1. Ge2SeO3 (space group P2_1, no. 4): DFT-PBEsol mean electron mass 0.38 electron masses
2. CdGa2GeO6 (space group C2/c, no. 15): DFT-PBEsol mean electron mass 0.27 electron masses
3. In4Se3S (space group Pm, no. 6), 2D slab, thickness of 2 layers: rVV10 mean electron mass 0.15 electron masses
4. MgBeSi2AsP3 (space group P1, no. 1): DFT-HSE06 mean electron mass 0.36 electron masses
5. BeZnGe2As4 (space group I-42m): HISS mean electron mass 0.13 electron masses
6. Ca3Bi3As2PSe3 (space group Cm, no. 8): DFT-PBEsol mean electron mass 0.71 electron masses
7. SiSTe (space group P2_1/c, no. 14): DFT (LDA) mean electron mass 0.54 electron masses
8. BaCaZnP2 (space group Cmc2_1, no. 36): optB88-vdW mean electron mass 0.31 electron masses
9. CaMgF4 (space group P4/mmm): DFT-HSE06 mean electron mass 0.54 electron masses
10. KAg2VO4 (space group I-42m, no. 121): DFT (LDA) mean electron mass 1.00 electron masses
11. HfSHBr (space group R3m, no. 160): LDA (VWN) mean electron mass 0.70 electron masses
12. Tl3SeF (space group P2_1/m, no. 11): AM05 mean electron mass 0.27 electron masses
13. Sr2Ca2SbBiO (space group I4mm): DFT-PBEsol mean electron mass 0.16 electron masses
14. Na2SnI3Cl (space group Amm2, no. 38): TASK mean electron mass 0.69 electron masses
15. Bi3SbO6 (space group Pc, no. 7): DFT-r2SCAN mean electron mass 0.75 electron masses
16. Rb2LiCrI6 (space group P-3m1, no. 164): r2SCAN+rVV10 (remark: doubtful) mean electron mass 1.14 electron masses
17. Ta4Ru2NiPdSn4 (space group I-4, no. 82): DFT-PBEsol mean electron mass 0.62 electron masses
18. ScSbS3 (space group P2_1/m, no. 11): rev-vdW-DF2 mean electron mass 0.81 electron masses
19. Ca2Ti2S3O3 (space group Fmm2, no. 42): DFT-r2SCAN (remark: doubtful) mean electron mass 0.60 electron masses
20. ScSeCl (space group Pmmn, no. 59): rVV10 (remark: doubtful) mean electron mass 1.85 electron masses
21. CaMgP2Te3Se3 (space group P1, no. 1): rev-vdW-DF2 (remark: doubtful) mean electron mass 0.59 electron masses
22. Mg3ZnGe2O8 (space group R-3m, no. 166): DFT-HSE06 mean electron mass 0.32 electron masses
23. Na2LiRhH6 (space group Fm-3m, no. 225): mBEEF mean electron mass 0.71 electron masses
24. BaBiLiSSe2 (space group Cmcm, no. 63): DFT-PBEsol (remark: doubtful) mean electron mass 0.30 electron masses